Simulation summary

## NbMo3Co4Si4 (Pm)
r2SCAN results
average volume per atom: 13 Å³/atom